First-principles data

Q: What does r²SCAN+rVV10 give for La₂SnS [P6₃/mmc]?
A: The magnetic moment is 0.00 μB/atom.

Q: What does PBEsol give for Li₂TlIn [Fm3̄m]?
A: The magnetic moment is 0.00 μB/atom.

Q: What does r²SCAN+rVV10 give for YBi3O2S4 [P4mm]?
A: The magnetic moment is 0.00 μB/atom.

Q: What does r2SCAN give for Sc₄Zr₄Pt₇Cu [P4̄3m]?
A: The magnetic moment is 0.00 μB/atom.

Q: What does r²SCAN+rVV10 give for Ba2AgF6 [I4/mmm] (remark: the magnetic order is undecided)?
A: The magnetic moment is 0.11 μB/atom.

Q: What does PBEsol give for CaAs [P6̄2m]?
A: The magnetic moment is 0.00 μB/atom.

Task: estimate the r2SCAN result for CdSc2S4 [Fd-3m].
Answer: magnetic moment 0.00 μB/atom

Task: estimate the r²SCAN+rVV10 result for Sn₃TeI₂Br₂ [P3̄m1].
Answer: magnetic moment 0.00 μB/atom

Task: estimate the r²SCAN+rVV10 result for ThTiBr8 [I-4].
Answer: magnetic moment 0.00 μB/atom

Task: estimate the r²SCAN+rVV10 result for Th₂ReN₃ [Immm].
Answer: magnetic moment 0.00 μB/atom

Task: estimate the PBEsol result for PdTe₅ [P3̄m1].
Answer: magnetic moment 0.00 μB/atom

Task: estimate the PBE result for Ti₂NbZnC [P4/mmm].
Answer: magnetic moment 0.00 μB/atom

Q: What does r2SCAN give for lanthanum nickel carbide (LaNiC₂) [Amm2]?
A: The magnetic moment is 0.00 μB/atom.

Task: estimate the PBEsol result for Rb₄AgPbBi₂ [Pma2].
Answer: magnetic moment 0.00 μB/atom

Task: estimate the r2SCAN result for Ba₂LuNbO₆ [Fm3̄m].
Answer: magnetic moment 0.00 μB/atom

Q: What does r2SCAN give for ordered CuGa₀.₅Al₀.₅SeS [C2]?
A: The magnetic moment is 0.00 μB/atom.

Q: What does HSE06 give for Pb3Pt7Se12 [Cm]?
A: The magnetic moment is 0.00 μB/atom.

Q: What does r²SCAN+rVV10 give for K4Cu11Se13 [I-42m]?
A: The magnetic moment is 0.00 μB/atom.

Q: What does r2SCAN give for potassium tetraperoxoniobate (K₃Nb(O₂)₄) [I4̄2m]?
A: The magnetic moment is 0.00 μB/atom.

Q: What does r2SCAN give for LaIrGe [I4₁md]?
A: The magnetic moment is 0.00 μB/atom.

Task: estimate the r²SCAN+rVV10 result for PbTiO3 [Cmcm].
Answer: magnetic moment 0.00 μB/atom

Task: estimate the r2SCAN result for CaMgAg₅ [I4̄m2].
Answer: magnetic moment 0.00 μB/atom

Task: estimate the r²SCAN+rVV10 result for Cs₂HgTiCl₆ [Fm3̄m].
Answer: magnetic moment 0.00 μB/atom

Q: What does r²SCAN+D3 give for SbBr3 [P63]?
A: The magnetic moment is 0.00 μB/atom.

Q: What does r2SCAN give for ThCr2Si2-type LaPd₂As₂?
A: The magnetic moment is 0.00 μB/atom.

Task: estimate the r2SCAN result for CsNi₂In₉ [P6/mmm].
Answer: magnetic moment 0.00 μB/atom

Task: estimate the PBEsol result for Ba₂CuRhN₂ [Pmmm].
Answer: magnetic moment 0.00 μB/atom

Task: estimate the HSE06 result for BaPb2HfO6 [R3].
Answer: magnetic moment 0.00 μB/atom

Q: What does r2SCAN give for copper antimony diselenide (CuSbSe₂) [P3m1]?
A: The magnetic moment is 0.00 μB/atom.

Task: estimate the r2SCAN result for ErYbMg₂ [P4/mmm] (remark: 4f moments left out).
Answer: magnetic moment 0.10 μB/atom

Q: What does r²SCAN+rVV10 give for CsHgScI₆ [I4̄]?
A: The magnetic moment is 0.00 μB/atom.

Q: What does r2SCAN give for BaCuGa [P-6m2]?
A: The magnetic moment is 0.21 μB/atom.